Calculated properties

crystal; space group; theory; relative energy vs. the Amm2 polymorph [meV per atom]
cubic BaTiO₃; Pm3̄m, no. 221; RPA@r2SCAN; 10.12